Calculated properties

Se(Si)–Se(Si) in silicon (charge 0, atom: Se with 3 Si at 2.41 to 2.42 Å, part of the defect) was studied in HSE06 ΔSCF on r2SCAN geometries (remark: such values missed their lab check, which had only other elements; one k-point can split like atoms by about 0.3 eV; less sure, as charge may have moved towards the hole), where its core-level Se 3d binding-energy shift (relative to Se on Si's site at charge 0) equals -0.60 eV. Mo(CH2CHCHCH2)3* → Mo(CH2CHCHCH2)2* + CH2CHCHCH2* on Mo(110) was studied in r2SCAN+rVV10//rev-vdW-DF2 (remark: the same calculation in rev-vdW-DF2 missed its lab check; the barrier may be far too high, as the path may not begin at the reactant's lowest pose; no saddle, as the path falls straight to the products), where its energy of the proposed path's top above the adsorbed reactant equals 0.96 eV and its energy of the proposed path's top relative to the gas-phase reactant equals -5.97 eV. Within transition-state theory on HSE06-D3(BJ)//r2SCAN+rVV10, the reaction O-H* + Sn(tBu)(NMe2)3 → O-Sn(tBu)(NMe2)2* + HNMe2 (first ligand exchange) on hydroxyl-terminated β-Ga2O3(010), 5.8 terminal OH and 5.8 bridging OH per nm² (1.37 nm² surface cell) (remark: r2SCAN+rVV10 missed its lab check on barriers; other bonds change too) is found to have a log10 of the rate constant of crossing the barrier in s⁻¹ (from the adsorbed state, 100 °C) of 10.8, a log10 of the rate constant of crossing the barrier in s⁻¹ (from the adsorbed state, 200 °C) of 11.2, a log10 of the rate constant of crossing the barrier in s⁻¹ (from the adsorbed state, 300 °C) of 11.4 and a log10 of the rate constant of crossing the barrier in s⁻¹ (from the adsorbed state, 400 °C) of 11.5. Within transition-state theory on PBE0-D3(BJ), the gas-phase reaction Ga(NEtMe)3 + HF → GaF(NEtMe)2 + HNEtMe (remark: not checked against measurements; the reactants first form a complex; the barrier from the reactants' complex may be much higher; at the collision or kT/h limit) is found to have a log10 of the rate per molecule in s⁻¹ under 100 Pa of the co-reactant (200 °C) of 6.9. Bis(ethylcyclopentadienyl)ruthenium adsorbed on a full inhibitor layer of acetylacetone (enol) (bound by Hacac + OH* → C5H7O2* + H2O; 3.3 per nm²), less one molecule per cell, on amorphous HfO2 with 6.7 OH per nm² (1.19 nm² cell) was studied in transition-state theory on optB88-vdW//r2SCAN+rVV10 (remark: not checked against measurements; crowded by its periodic images; one patch of a glass that a learned potential made; with estimated vibrations), where its Arrhenius activation energy of molecular desorption (250 °C) equals 0.92 eV, its log10 of the rate constant of molecular desorption in s⁻¹ (150 °C) equals 7.2, its log10 of the rate constant of molecular desorption in s⁻¹ (250 °C) equals 9.4 and its log10 of the rate constant of molecular desorption in s⁻¹ (350 °C) equals 10.8. Within r2SCAN+rVV10//rev-vdW-DF2, the reaction CH2OH* → HCHO* + H* on Ir(211) (remark: not checked against measurements) is found to have a reaction energy (each species adsorbed separately) of -0.51 eV. Within HSE06, S(C) in cubic carbon [No. 227] (most stable configuration of each charge state) is found to have a relaxation volume (charge +2, Fermi level at the valence band top) of 7.5 Å³, a relaxation volume (charge +2, Fermi level at the conduction band bottom) of 9.2 Å³, a slope of the formation energy with tensile biaxial strain in the (001) plane (charge +2, Fermi level at the valence band top) of -388 meV/% and a slope of the formation energy with tensile strain under uniaxial stress along [110] (charge +2, Fermi level at the valence band top) of -192 meV/%. A Ga atom (bonded to 4 O; 3.39 Å from the defect) at an O vacancy (charge +2; the missing O was bonded to 2 In and 1 Ga; nearest metals In at 2.3 Å, In at 2.5 Å, Ga at 3.0 Å, In at 3.2 Å and Ga at 3.4 Å) in amorphous-phase InGaZnO4 was studied in r2SCAN (remark: such values missed their lab check; a learned potential made the glass), where its quadrupole coupling C_Q of ⁷¹Ga equals -17.4 MHz and its field-gradient asymmetry η equals 0.43. Within ωB97M-V//ωB97X-D3(BJ), the gas-phase reaction Si(CH3)3(OCH3) + cyclo[CH2SiH2CH2SiH2] → Si(CH3)3(CH2SiH2CH2SiH2OCH3) (second reactant: a molecular model of a carbosilane ring of two Si; surface modeled: a low-k organosilicate) is found to have a Eckart tunneling factor at the highest transition state (100 °C) of 1, a Eckart tunneling factor at the highest transition state (200 °C) of 1, a Eckart tunneling factor at the highest transition state (300 °C) of 1 and a Eckart tunneling factor at the highest transition state (400 °C) of 1. Within PBE0-D3(BJ) on r2SCAN+rVV10 geometries, the reaction Si-O + H2O → Si-OH + H-O of one molecule with one Si-O bond in amorphous HfSiO4 (at one 1.68 Å bond picked for a low product, with the attacked Si bonded to 4 O, and the leaving O to 2 Si at an angle of 130° to the bond) (remark: not checked against measurements; a learned potential made the glass; other bonds change too; the search is unsure in glasses with a metal) is found to have an energy of the molecule beside the bond before it reacts (relative to the free gas and the empty glass) of -1.12 eV. the gas-phase dissociative ionization e⁻ + Mo(CO)4(PH3) → Mo(CO)4 + PH3⁺ + 2 e⁻ was studied in PBE0-D3(BJ)//ωB97X-D3(BJ) (remark: not checked against measurements), where its thermochemical threshold energy at 0 K equals 11.12 eV. Within transition-state theory on HSE06-D3(BJ)//r2SCAN+rVV10, the reaction O-HfBr3* + H2S → O-HfBr2(SH)* + HBr (co-reactant's ligand exchange; following O-H* + HfBr4 → O-HfBr3* + HBr; the grafted Hf is bonded to one O and one OH of the surface) on α-cristobalite SiO2(101) with 4.9 single silanols per nm² (1.63 nm² cell) (remark: r2SCAN+rVV10 missed its lab check on barriers; the products lie above the transition state) is found to have a log10 of the rate of crossing the barrier in s⁻¹ (from the gas at 1 Torr, per free site, 100 °C) of -4.7, a log10 of the rate of crossing the barrier in s⁻¹ (from the gas at 1 Torr, per free site, 200 °C) of -3.4, a log10 of the rate of crossing the barrier in s⁻¹ (from the gas at 1 Torr, per free site, 300 °C) of -2.6, a log10 of the rate of crossing the barrier in s⁻¹ (from the gas at 1 Torr, per free site, 400 °C) of -1.9, a log10 of the rate constant of crossing the barrier in s⁻¹ (from the adsorbed state, 100 °C) of -0.4 and a log10 of the rate constant of crossing the barrier in s⁻¹ (from the adsorbed state, 200 °C) of 2.1.